Computed values

tetragonal Ni₁₂AlP₃ (P4/mmm, no. 123), -0.8% isotropic strain within the (100) plane; r2SCAN; mean density of states in a window of roughly ±0.4 eV centred on E_F: 0.725 states/eV per atom; total energy per atom referenced to zero strain: 1.316 meV per atom; average of the two in-plane principal stresses (tension taken as positive): -2.533 GPa
trigonal ordered MoReS₁.₅Te₂.₅ (P3m1, no. 156), at 1 GPa; r²SCAN+rVV10; mean density of states in a window of roughly ±0.4 eV centred on E_F: 0.360 states/eV per atom; spin polarisation in the vicinity of the Fermi level: 26.30 %; max. atomic spin moment m_s: 0.722 Bohr magnetons